Within DFT (LDA), InGaNAs [R3m] (-2% biaxial strain in the (0001) plane) (remark: doubtful) is found to have a strain energy of 7.494 meV atom⁻¹.
Within HSE06+D3(BJ), monoclinic HfH2SeS [C2/m, monoclinic] (remark: doubtful) is found to have a directional harmonic mean hole mass ⟨1/mh*⟩⁻¹ of 0.300 m_0.
Within DFT-HSE06, cubic Rh2ZnAl [Fm-3m, cubic] ([001] axis strained uniaxially by +1%) is found to have a density of states within about 0.2 eV of the Fermi energy of 0.218 states/eV per atom, a mean Fermi speed of 10.06 10⁵ m/s, a strain energy of 0.962 meV atom⁻¹ and a uniaxial stress (tension positive) of 2.316 GPa.
Within DFT-HSE06, tetragonal Ta2Mn [I4/mcm, tetragonal] is found to have an elastic tensor component C13 of 75.29 GPa, an elastic tensor component C33 of 257.6 GPa, an elastic tensor component C44 of 80.70 GPa, a highest Γ-point phonon frequency of the simulation cell of 334.2 cm-1, a largest atomic spin magnetic moment of 3.104 μB and a Poisson's ratio (Voigt–Reuss–Hill average) of 0.281.
Within DFT (LDA), orthorhombic BaCd2O3 [Immm, orthorhombic] is found to have a Debye temperature ΘD from the average sound velocity of 305.0 K.
Within DFT-PBEsol, cubic Rb3VSe4 [I-43m, cubic] is found to have a directional harmonic mean hole mass ⟨1/mh*⟩⁻¹ of 1.073 m_0.
Within DFT-PBEsol, VPd5 [Cmmm] is found to have a density of states within about 0.2 eV of the Fermi energy of 1.033 states/eV per atom, a spin polarization ratio near the Fermi energy of 24.87 %, a G_Hill of 80.47 GPa, a Young's modulus (Voigt–Reuss–Hill average) of 214.1 GPa, a largest atomic spin magnetic moment of 0.541 μB and a Poisson's ratio (Voigt–Reuss–Hill average) of 0.330.
Within DFT-r2SCAN, tetragonal NaLiCuPS4 [I-4, tetragonal] (+1.6% biaxial strain parallel to (001)) is found to have an out-of-plane strain normal to (001) of -2.928 %.
As measured, unstrained TiIr (phase not stated) has a band gap of 0 eV (a metal, no gap). Within DFT-HSE06, TiIr [Cmmm] (+1.5% biaxial strain in the (001) plane) is found to have a computed energy gap of 0.0 eV.
Within CAM-B3LYP, trigonal PbRuTeO6 [P312, trigonal] is found to have a largest atomic spin magnetic moment of 1.343 μB.
Within optB88-vdW, LiS8 [P-1] (at 6 GPa) is found to have a computed energy gap of 0.0 eV.
tetragonal Sc2TiZnN [P4/mmm, tetragonal] was studied in DFT-r2SCAN, where its density of states within about 0.2 eV of the Fermi energy equals 0.443 states/eV per atom, its direction-averaged Drude plasma frequency equals 2.959 eV, its unscreened plasma energy in the basal plane equals 2.617 eV, its intraband plasma energy for polarisation parallel to the c axis equals 3.545 eV, its product of resistivity and electron mean free path, averaged over directions equals 19.96 10⁻¹⁶ Ω m² and its bulk resistivity × MFP, basal plane equals 24.86 10⁻¹⁶ Ω m².
Within r²SCAN+rVV10, tetragonal MnNi2CuN [P4/mmm, tetragonal] (remark: not the ground state) is found to have a total magnetic moment per atom of 0.8 μB/atom.
Within DFT-PBEsol, monoclinic K2SnSeTe [P21/m, monoclinic] (remark: doubtful) is found to have a static dielectric constant ε0 of 14.
Within PBEsol+DMFT, tetragonal Rh2ZnSi [P4/mmm, tetragonal] is found to have a long-time d-shell moment in the paramagnet (maximum over sites) of 0.031 μB, a largest equal-time local magnetic moment of any d shell of 1.116 μB and a quasiparticle mass enhancement 1/Z of 1.079.
Within DFT-PBEsol, tetragonal SrPb2Bi [P4/mmm, tetragonal] is found to have a density of states within about 0.2 eV of the Fermi energy of 0.563 states/eV per atom.
Within DFT-HSE06, tetragonal Zr4Zn3In [P4/mmm, tetragonal] (at the lattice parameters of Zr4Au3In) is found to have a density of states within about 0.2 eV of the Fermi energy of 0.717 states/eV per atom.
AgTlSiSe4 [I-4] was studied in MS1, where its CBM effective mass equals 0.19 m_0.
cubic Au3VSe4 [P-43m, cubic] was studied in DFT-PBEsol, where its ΔHf equals -0.2 eV/atom.
Within WC, MnHfSb2 [P-3m1] is found to have a total magnetic moment per atom of 1.0 μB/atom.
cubic LaZn [Pm-3m, cubic] was studied in DFT-r2SCAN, where its density of states within about 0.2 eV of the Fermi energy equals 1.013 states/eV per atom and its mean Fermi speed equals 4.027 10⁵ m/s.
Within HSE06+BSE, LaLuY2O6 [Pm] (+1% uniaxial strain along [100], other dimensions held) is found to have a n_BSE(589 nm) of 2.146.
Within HISS, rhombohedral KFe2IO6 [R3, rhombohedral] is found to have a total magnetic moment per atom of 0.0 μB/atom.
Within DFT-PBEsol, rhombohedral LiGeP [R3m, rhombohedral] is found to have a G_Hill of 27.31 GPa, a Young's modulus (Voigt–Reuss–Hill average) of 67.83 GPa, an elastic tensor component C11 of 124.9 GPa, an elastic tensor component C12 of 24.39 GPa and an elastic tensor component C13 of 19.98 GPa.